Calculated properties

Task: estimate the r²SCAN+rVV10 result for the etch step (*NH)(*O)2SiF + HF(g) + HF(g) → (*NH)(*O)SiF2 + *OH + HF(g) (HF breaking the Si-O back bond, with a second HF as the proton's relay; NH in place of one of the site's O neighbours) on α-cristobalite SiO2(101) with 4.9 single silanols per nm² (1.63 nm² cell) (remark: not checked against measurements).
Answer: co-adsorption energy of both molecules before reaction (negative if bound) -1.27 eV, reaction energy (from the separated reactants to the separated products) 0.11 eV, reaction energy (from the separated reactants to the separated products, at the best site found) -0.42 eV and reaction energy (from the separated reactants to the adsorbed products, before desorption) -0.42 eV